We ran HSE06 on an O vacancy with 2 neighboring O replaced by 2 N, near the a-HfO2/a-In2O3 interface (2.0 Å into the a-HfO2 from interface 1) (remark: one site in one model; a nearby site is lower; a lower state of another sort isn't counted; includes a wider rearrangement of the stack; an unsure charge correction; this method missed its lab check) and found that its transition level above valence band of amorphous In2O3 (+4/+3) is 1.32 eV.